Simulation summary

## Nb8Au [I4/mmm]
HSE06 results
formation energy: -0.1 eV/atom

## BaNiSn$_3$ [I4mm, No. 107], biaxially strained by -2% in the (001) plane
GGA-PBEsol results
volume: 24 Å³/atom

## TaMoN2 [Pmn21]
r²SCAN results
formation energy: -0.6 eV/atom

## Ba$_2$ScSnO$_6$ [Fm$\bar{3}$m, No. 225]
GGA-PBEsol results
density of states within about 0.2 eV of the Fermi level: 0.788 states/eV per atom
shear modulus (Hill average): 71.39 GPa
Young's modulus (Hill average): 182.9 GPa
elastic constant C11: 258.9 GPa
elastic constant C12: 79.15 GPa
elastic constant C44: 61.16 GPa

## MgMnPt$_4$Au$_2$N$_2$ [I4/mmm, No. 139]
GGA-PBEsol results
remark: not the ground state; without LO-TO splitting
highest zone-center phonon: 605 cm-1

## LaAg2Zn2 [Fmmm]
GAM results
remark: doubtful: it relaxed to a cell whose proportions differ from the given one's by over 8%
density of states within about 0.4 eV of the Fermi level: 0.890 states/eV per atom

## YAgSSe [Cmm2, No. 35]
GGA-PBEsol results
hole mass (harmonic mean over directions): 0.548 m_e
shear modulus (Hill average): 30.29 GPa
Young's modulus (Hill average): 78.50 GPa
Poisson's ratio (Hill average): 0.296
longitudinal speed of sound in a polycrystal: 4.257 km/s

## Fr2Mn2BrCl5 [Amm2], +2.4% uniaxial strain along [100]
RS-DDH results
remark: not the ground state
largest spin moment on one atom: 4.586 μB